First-principles data

- GaTiV2O6 [R3]: r2SCAN+U elastic constant (C11) 322 GPa, elastic constant (C12) 162 GPa, elastic constant (C13) 148 GPa, elastic constant (C33) 312 GPa, elastic constant (C44) 69.2 GPa, elastic constant (C14) 11.0 GPa
- NiTiVS4 [Cm]: r²SCAN elastic constant (C11) 148 GPa, elastic constant (C12) 36.0 GPa, elastic constant (C13) 51.2 GPa, elastic constant (C22) 169 GPa, elastic constant (C23) 46.1 GPa, elastic constant (C33) 151 GPa
- Sn2Si2O7 [P-1]: r²SCAN elastic constant (C45) -5.3 GPa, elastic constant (C46) -5.1 GPa, elastic constant (C56) -0.1 GPa
- Al2SrSi2 [Pnma]: r²SCAN elastic constant (C11) 94.8 GPa, elastic constant (C12) 37.0 GPa, elastic constant (C13) 47.6 GPa, elastic constant (C22) 131 GPa, elastic constant (C23) 30.2 GPa, elastic constant (C33) 133 GPa
- Au2MgF12 [C2/c]: r²SCAN elastic constant (C44) 13.1 GPa, elastic constant (C55) 16.8 GPa, elastic constant (C66) 24.8 GPa, elastic constant (C15) 3.3 GPa, elastic constant (C25) -1.8 GPa, elastic constant (C35) 2.0 GPa
- Ni4Ge3Si [Pm]: r²SCAN elastic constant (C11) 243 GPa, elastic constant (C12) 154 GPa, elastic constant (C13) 105 GPa, elastic constant (C22) 204 GPa, elastic constant (C23) 121 GPa, elastic constant (C33) 208 GPa
- Sr3NiIrO6 [R-3c]: r2SCAN+U elastic constant (C11) 197 GPa, elastic constant (C12) 88.2 GPa, elastic constant (C13) 67.6 GPa, elastic constant (C33) 243 GPa, elastic constant (C44) 50.2 GPa, elastic constant (C14) 3.3 GPa
- BaSrZn2SnSi [P3m1]: r²SCAN elastic constant (C11) 102 GPa, elastic constant (C12) 24.8 GPa, elastic constant (C13) 26.1 GPa, elastic constant (C33) 62.8 GPa, elastic constant (C44) 30.9 GPa, elastic constant (C14) 2.5 GPa